Simulation summary

Within hybrid DFT (HSE06), Moᵢ in cubic SrTiO₃ (Pm3̄m, #221) (with the pure elements as reservoirs) (remark: a lower state may be missing; an unsure finite-size correction; a hybrid suits this metal reservoir poorly; not checked against measurements) is found to have a formation energy with Fermi level at valence band top (charge +6) of -8.45 eV.
Asᵢ in rhombohedral BaTiO₃ (in the growth that favours it most, with chemical potentials relative to the elements of 0 eV for As) was studied in r2SCAN with HSE06 band edges (remark: a lower state may be missing; not checked against measurements), where its formation energy with Fermi level at valence band top (charge +4) equals -2.91 eV, its formation energy with Fermi level at valence band top (charge +3) equals -1.83 eV, its formation energy with Fermi level at valence band top (charge +2) equals 1.65 eV, its formation energy with Fermi level at valence band top (charge +1) equals 4.29 eV, its formation energy with Fermi level at valence band top (charge 0) equals 7.71 eV and its formation energy with Fermi level at valence band top (charge -1) equals 10.66 eV.